Simulation summary

Task: estimate the r2SCAN+rVV10 result for one Kr atom on free-standing graphene with a six-atom hole (one ring) (remark: r2SCAN+rVV10 missed its lab check on the few such cases measured).
Answer: transition-state energy ETS for crossing the membrane, relative to the free gas 0.46 eV, physisorption energy E_phys (negative if exothermic) -0.148 eV and permeation barrier height E(TS) − E(physisorbed) 0.60 eV

Task: estimate the RPBE//r2SCAN+rVV10 result for a neutral P atom on C's site in H-terminated 4H-SiC(000-1) (lateral cell size 0.98 nm²) (remark: r2SCAN+rVV10 missed its lab check; a state is metallic, and so sensitive to the k-mesh).
Answer: segregation energy from the fifth atomic layer to the top atomic layer (negative if favourable) -0.61 eV, segregation energy from the fifth atomic layer to the third atomic layer (negative if favourable) -0.18 eV and segregation energy from the fifth atomic layer to the top atomic layer, with that site's H gone to the gas as ½ H2 (negative if favourable) -2.53 eV